| Compound | Space group | Theory | Result |
|---|---|---|---|
| CuAuAl2S4 | I-42m, No. 121 | HSE06 | computed minimum direct band gap 2.13 eV; computed fundamental gap including spin–orbit effects 2.06 eV; computed SOC-corrected minimum direct gap 2.06 eV |
| Y2HfAg | P4/mmm, No. 123 | r²SCAN | shear modulus G 33.2 GPa; elastic modulus (E) 85.8 GPa; Poisson ratio (ν) 0.29; crystallographic density Dx 7.64 g/cc; bulk modulus (K) 68.1 GPa; universal anisotropy factor AU 0.89 |
| C12H18N4Se2 | C2/c, No. 15 | r2SCAN+rVV10 | effective mass of electrons 2.20 m0 |
| PdSeO3 | P21/m, No. 11 | r2SCAN+rVV10 | mdh* 2.7 m0; 300 K effective density of valence-band states NV 1.1e+20 per cm³; E(VB) − E(VB−1) 0.70 eV |
| LaCu3Zn2 | Cmmm, No. 65 | r²SCAN | unscreened free-carrier plasma energy ħω_p 4.85 eV; smallest principal value of unscreened ħω_p 4.24 eV; energy of the lowest-lying plasmon 12.25 eV; −Re(ε)/Im(ε) at a wavelength of 633 nm 1.2; absorptance averaged over the solar spectrum in the opaque limit 30 %; visible transmittance T_vis at a film thickness of 10 nm 39 % |
| Sc2InSn | P4/mmm, No. 123 | r²SCAN | dip position in the reflection spectrum 610 nm; dip reflectance 47 % |
| SrPd3As | P4/nmm, No. 129 | r²SCAN | average QTAIM charge of Sr 1.44 e; average QTAIM charge of Pd -0.38 e; average QTAIM charge of As -0.31 e |
| YFe | Cmcm, No. 63 | r²SCAN | shortest Fe–Fe distance 2.43 Å; nearest-neighbour Y–Fe distance 2.97 Å |
| NbPdSn | P63/mmc, No. 194 | r²SCAN | D(EF) 0.85 per eV per atom |
| Ra2CmF8 | C2/m, No. 12 | r2SCAN shifted to the HSE06 gap | refractive index extrapolated to infinite wavelength 1.68; optical permittivity ε_opt 2.84; n at 589 nm 1.79; double refraction at long wavelengths 0.056; birefringence at 589 nm 0.084; energy at which direct absorption first reaches 1 per micrometre 2.20 eV |
| Sc2CoGa8 | P4/mmm, No. 123 | r²SCAN | magnitude of CQ(Co) 5.53 MHz; Co NQR frequency ν_NQR (highest line) 1.19 MHz |
| Zn2CrWO6 | P21/c, No. 14 | r2SCAN+U | saturation magnetization 0.46 T |